Calculated properties

unfunctionalized (0001) face of hexagonal La$_2$O$_3$, surface O atom (bonded to 4 La; 1.0 Å below the adsorbate-free surface's top heavy atom) beside the adsorbed product of the step SiMe3(NMe2) → SiMe3* + NMe2*, coverage 0.83 × 10¹⁴ cm⁻² by r2SCAN+rVV10 (remark: the product may have lower forms) -> shortest O-La bond distance 2.33 Å, longest O–La bond length 2.48 Å